Simulation summary

Calculations on Hg substituting for Na in rock-salt NaBr (space group Fm-3m) (1 in 16) with PET-OMat-S+D3(BJ) (machine-learned potential) yield a substitution energy E_sub of 3.42 eV.
With DFT (PBE), we obtain for Al8 Ta1 Ti3 (space group #8) (remark: doubtful: it includes the strain energy of another functional's geometry) an E_f of -0.39 eV per atom.
Calculations on a V_Si⁰ center (site 1 of 4) in Ni3 Pt1 Si4 Ti4 (space group #6) (vs. pure elements, 24 atoms/cell) with DFT (r2SCAN) yield a ΔEf of 3.96 eV.
With DFT (PBEsol), we obtain for Mg substituting for Zn (site 1 of 5) in HgZn5S3Se3 (space group P3m1) (1 in 15) a substitution energy E_sub of -0.96 eV.
With PBE+D3(BJ), we obtain for the (010) surface plane of ordered In₀.₂₅Ga₀.₅Al₀.₂₅P (space group #8) (t_film = 5.9 Å) an ionization potential of 5.48 eV.
With DFT (PBE), we obtain for IrPtCu2Al8 (space group C222) a lattice parameter along the a axis of 4.996 angstrom, a b-axis lattice constant of 8.625 angstrom and a unit cell dimension c of 8.654 angstrom.
Calculations on the (110) surface plane of As1 Li1 Se2 (space group #12) (t_film = 5.4 Å) with HSE06@PBE yield an EA of 4.72 eV.
Calculations on the (0001) surface of GeSb2Se2Te2 (space group R-3m) (13.0 Å film) with r²SCAN+SOC (remark: doubtful: it includes the strain energy of another functional's geometry) yield a surface energy γ of 0.15 J/m².
Calculations on the (10-10) surface plane of C3 Hf2 Ti1 (space group #164) (t_film = 5.5 Å) with DFT (PBEsol) yield a N(E) within ~0.2 eV of EF of 0.506 states/eV per atom.
With Stillinger-Weber (force field), we obtain for the (100) surface plane of Cd1 S3 Zn2 (space group #119) (t_film = 7.9 Å) a surface energy γ of 1.08 J/m².
With PBE0, we obtain for a Bi_Sb⁰ center in Bi1 La4 Sb3 (space group #221) (supercell of 32 atoms) a calculated largest eigenvalue gap in the neighborhood of the Fermi level of 1.066 eV and a calculated highest occupied to lowest unoccupied eigenvalue gap of 1.066 eV.
With DFT (PBE), we obtain for the (111) surface of L12 MnPt3 (space group Pm-3m) (11.3 Å film) a surface energy γ of 1.64 J/m².
With DFT (PBE), we obtain for the (11-20) surface plane of Cd1 Ni1 O2 (space group #156) (t_film = 8.1 Å) (remark: doubtful: it includes the strain energy of another functional's geometry) a surface energy γ of 0.55 J/m².
Calculations on a Liᵢ⁰ center in Ge1 Si2 (space group #8) (supercell of 36 atoms) with DFT (PBEsol) yield a max. displacement of host atoms of 0.093 angstrom.
With DFT (PBE), we obtain for C4 Si3 W1 (space group #156) a N(E) within ~0.2 eV of EF of 0.230 states/eV per atom, an isotropic shear modulus μ (Hill approximation) of 146.4 GPa, a VRH Young's modulus of 359.3 GPa, an elastic modulus C11 of 447.2 GPa, an elastic modulus C12 of 121.9 GPa and an elastic modulus C13 of 82.80 GPa.
Calculations on a V_Sn⁰ center in ordered Ge₀.₅SiSn₀.₅C (space group #156) (supercell of 24 atoms) with DFT (PBEsol) yield a mean outward relaxation of the nearest neighbours around the defect of 0.087 angstrom and a max. displacement of host atoms of 0.178 angstrom.
With DFT (PBE), we obtain for a (110) film of Sn (about 10 Å thick, with Ge for the outermost Sn) (remark: doubtful) a N(E) within ~0.2 eV of EF of 0.644 states/eV per atom.
With DFT (PBE), we obtain for Fe1 Ni2 O4 (space group #227) (remark: doubtful) a V/N of 9.6 Å³ per atom.
Calculations on Zn2SnSiN4 (space group Pc) with DFT (PBE) yield a calculated bandgap of 1.44 eV.
Calculations on a free-standing 2D crystal of ordered W₀.₅Mo₀.₅SSe (space group #6) (2L) with DFT (LDA) (remark: doubtful) yield an ionization potential of 6.01 eV.
With DFT (PBE), we obtain for a Ni_Co center in B2 CoAl (space group #221) (25% Ni substitution) a N(E) within ~0.4 eV of EF of 0.516 states/eV per atom, a spin polarization near the Fermi level of 16.31 %, a total spin moment ms of the cell of 0.844 μ_B and a largest atomic spin magnetic moment of 0.285 μ_B.
With PBE+D3(BJ), we obtain for a free-standing 2D crystal of 1T-HfS₂ (space group #164) (2L) a cleaving energy of 0.42 J/m².
With optB88-vdW, we obtain for the (100) surface plane of Co1 Pd1 (space group #59) (t_film = 4.0 Å) a calculated bandgap of 0.00 eV. When bulk Pd0.5Co0.5 (alloy) is measured, the band gap is 0 eV (metallic, no gap).
Calculations on B3 In1 Sc9 Sn2 (space group #164) with SevenNet-0 (machine-learned potential) yield an E_f of -0.57 eV per atom.